crystal, space group, case, functional, remark, result
orthorhombic CdZnSeTe, Pmm2, -, PET-MAD-S 1.6 (machine-learned potential), -, V/N 28.6 A^3/atom
In2SbTe, P4/mmm, -, PET-OMAD-S (machine-learned potential), -, Hill-averaged shear modulus G_H 21.46 GPa; isotropic Young's modulus in the Voigt–Reuss–Hill (VRH) scheme 56.17 GPa; C11 72.67 GPa; C12 52.36 GPa; C13 21.05 GPa; C33 106.6 GPa
Ga2AlNSb2, P3m1, -, GGA-PBEsol, -, "near-Fermi-level density of states (DOS, window half-width ≈ 0.2 eV) 0.244 states/eV per atom"
cubic Sc6SiGeC2, Fm-3m, -1.6% biaxial strain in the (001) plane, GGA-PBEsol, -, "near-Fermi-level density of states (DOS, window half-width ≈ 0.2 eV) 0.443 states/eV per atom; E_strained − E_unstrained 8.301 meV atom⁻¹; mean in-plane stress σ_∥ (positive = tensile) -5.110 GPa"
NbRh3, Pm-3m, -, WC, without LO-TO splitting, highest Γ-point phonon frequency 218 cm⁻¹
monoclinic GaAlB2N4, Cm, -2.4% biaxial strain in the (100) plane, GGA-PBEsol, -, E_strained − E_unstrained 19.20 meV atom⁻¹; mean in-plane stress σ_∥ (positive = tensile) -15.58 GPa
Cs4Au3Ag, Pmm2, -, AM05, -, formation energy -0.17 eV per atom
tetragonal Ba10CaLa, I4/mmm, +1% biaxial strain in the (100) plane, GGA-PBEsol, without LO-TO splitting, highest Γ-point phonon frequency 114 cm⁻¹
tetragonal Cu2MnI4, I-42m, on the lattice of Cu2CoI4, GGA-PBEsol, -, "mean distance to the closest neighbouring atom 2.570 angstrom; ⟨d_NN⟩ (Mn site, 4-fold coordination) 2.641 angstrom"
monoclinic Ga2Te2S3, C2/m, -, r2SCAN+D3(BJ), doubtful, directional harmonic mean hole mass ⟨1/m_h*⟩⁻¹ 0.232 m_0
orthorhombic Ba2Br5, Ibam, "-2.25% biaxial strain in the (001) plane, other dimensions held", GGA-PBEsol, -, lowest optical phonon frequency at Γ (imaginary shown as negative) 48.54 cm⁻¹
monoclinic HgTl2SnI4, C2/m, -, r2SCAN+SOC, doubtful, directional harmonic mean hole mass ⟨1/m_h*⟩⁻¹ 0.560 m_0